DFT results

Q: What does r²SCAN give for Ba3Pt2 in P-3m1?
A: The dNN(Ba–Pt) is 3.20 Å.

Task: estimate the r²SCAN result for the 119Sn Mössbauer effect in monoclinic Ca₂SnN in P2₁/m, monoclinic.
Answer: Sn Mössbauer shift δ (w.r.t. CaSnO₃ or SnO₂) 2.49 mm/s, QS(Sn) 2.02 mm/s, Vzz at the Sn nucleus -23.2 ×10²¹ V/m² and quadrupole asymmetry parameter for tin 0.56